Calculated properties

r2SCAN + SOC predicts that Ba3Al2Sn2 (No. 71) (r²SCAN geometry, a < b < c setting) has a resistivity–mean free path product for transport along a, constant-λ approximation of 30.3 ×10⁻¹⁶ Ω m², a ρ₀λ product along b (constant mean free path approximation) of 45.2 ×10⁻¹⁶ Ω m², a ρλ along the c axis at constant λ of 408 ×10⁻¹⁶ Ω m² and a ρλ (constant λ, from direction-averaged σ) of 52.1 ×10⁻¹⁶ Ω m². DFT-r2SCAN gives B2 RuAl (Pm-3m) (remark: not checked against measurements) a ρ₀λ product (constant mean free path approximation) of 5.57 ×10⁻¹⁶ Ω m². DFT-r2SCAN gives La7Pt3 (No. 186) (r2SCAN lattice parameters and atomic positions) a resistivity–mean free path product for transport along a, constant-λ approximation of 39.2 ×10⁻¹⁶ Ω m², a ρλ along the c axis at constant λ of 26.5 ×10⁻¹⁶ Ω m² and a ρλ (constant λ, from direction-averaged σ) of 33.8 ×10⁻¹⁶ Ω m². LAK gives orthorhombic RuB2 (structure optimized with r2SCAN, axes chosen so that b > c > a) a resistivity–mean free path product for transport along a, constant-λ approximation of 27.6 ×10⁻¹⁶ Ω m², a ρ₀λ product along b (constant mean free path approximation) of 13.3 ×10⁻¹⁶ Ω m², a ρλ along the c axis at constant λ of 24.3 ×10⁻¹⁶ Ω m² and a ρλ (constant λ, from direction-averaged σ) of 19.6 ×10⁻¹⁶ Ω m². LAK predicts that Pd2Zn (No. 62) (geometry optimized at the r²SCAN level, axis convention b < a < c) has a resistivity–mean free path product for transport along a, constant-λ approximation of 14.4 ×10⁻¹⁶ Ω m², a ρ₀λ product along b (constant mean free path approximation) of 25.7 ×10⁻¹⁶ Ω m², a ρλ along the c axis at constant λ of 15.4 ×10⁻¹⁶ Ω m² and a ρλ (constant λ, from direction-averaged σ) of 17.3 ×10⁻¹⁶ Ω m². DFT-PBEsol predicts that ScCuGe (No. 189) (r2SCAN lattice parameters and atomic positions) has a resistivity–mean free path product for transport along a, constant-λ approximation of 71.4 ×10⁻¹⁶ Ω m², a ρλ along the c axis at constant λ of 31.1 ×10⁻¹⁶ Ω m² and a ρλ (constant λ, from direction-averaged σ) of 49.9 ×10⁻¹⁶ Ω m². r2SCAN + SOC predicts that Hf2In5 (P4/mbm) (r2SCAN structure) has a resistivity–mean free path product for transport along a, constant-λ approximation of 49.2 ×10⁻¹⁶ Ω m², a ρλ along the c axis at constant λ of 10.4 ×10⁻¹⁶ Ω m² and a ρλ (constant λ, from direction-averaged σ) of 22.0 ×10⁻¹⁶ Ω m². r2SCAN + SOC predicts that ordered Mg0.75Hg0.25 (No. 155) (r2SCAN lattice parameters and atomic positions) has a resistivity–mean free path product for transport along a, constant-λ approximation of 19.1 ×10⁻¹⁶ Ω m², a ρλ along the c axis at constant λ of 19.6 ×10⁻¹⁶ Ω m² and a ρλ (constant λ, from direction-averaged σ) of 19.3 ×10⁻¹⁶ Ω m². DFT-PBEsol predicts that ZrNbP (No. 62) (geometry optimized at the r²SCAN level, axis convention b < a < c) has a resistivity–mean free path product for transport along a, constant-λ approximation of 16.7 ×10⁻¹⁶ Ω m², a ρ₀λ product along b (constant mean free path approximation) of 21.0 ×10⁻¹⁶ Ω m², a ρλ along the c axis at constant λ of 17.4 ×10⁻¹⁶ Ω m² and a ρλ (constant λ, from direction-averaged σ) of 18.2 ×10⁻¹⁶ Ω m². DFT-r2SCAN predicts that B13C2 (No. 166) (r2SCAN lattice parameters and atomic positions) has a resistivity–mean free path product for transport along a, constant-λ approximation of 23.6 ×10⁻¹⁶ Ω m², a ρλ along the c axis at constant λ of 13.0 ×10⁻¹⁶ Ω m² and a ρλ (constant λ, from direction-averaged σ) of 18.5 ×10⁻¹⁶ Ω m². DFT-r2SCAN predicts that NiH (Fm-3m) (r2SCAN structure) has a ρ₀λ product (constant mean free path approximation) of 6.95 ×10⁻¹⁶ Ω m². RPBE gives Pd5ZnP (No. 123) (remark: not checked against measurements) a resistivity–mean free path product for transport along a, constant-λ approximation of 17.8 ×10⁻¹⁶ Ω m², a ρλ along the c axis at constant λ of 12.8 ×10⁻¹⁶ Ω m² and a direction-averaged ρ₀λ product (constant mean free path approximation) of 15.8 ×10⁻¹⁶ Ω m². DFT-PBEsol gives CrB-type YGe (structure optimized with r2SCAN, axes chosen so that b > a > c) a resistivity–mean free path product for transport along a, constant-λ approximation of 65.6 ×10⁻¹⁶ Ω m², a ρ₀λ product along b (constant mean free path approximation) of 33.1 ×10⁻¹⁶ Ω m², a ρλ along the c axis at constant λ of 8.28 ×10⁻¹⁶ Ω m² and a ρλ (constant λ, from direction-averaged σ) of 18.1 ×10⁻¹⁶ Ω m². DFT-r2SCAN gives Heusler Cu2TiIn (r2SCAN lattice parameters and atomic positions) a ρ₀λ product (constant mean free path approximation) of 12.4 ×10⁻¹⁶ Ω m². DFT-r2SCAN gives ReGa3 (No. 136) (r2SCAN lattice parameters and atomic positions) a resistivity–mean free path product for transport along a, constant-λ approximation of 32.0 ×10⁻¹⁶ Ω m², a ρλ along the c axis at constant λ of 30.7 ×10⁻¹⁶ Ω m² and a ρλ (constant λ, from direction-averaged σ) of 31.5 ×10⁻¹⁶ Ω m². DFT-r2SCAN gives PdBi (No. 194) (remark: not checked against measurements) a resistivity–mean free path product for transport along a, constant-λ approximation of 9.87 ×10⁻¹⁶ Ω m², a ρλ along the c axis at constant λ of 11.9 ×10⁻¹⁶ Ω m² and a direction-averaged ρ₀λ product (constant mean free path approximation) of 10.5 ×10⁻¹⁶ Ω m².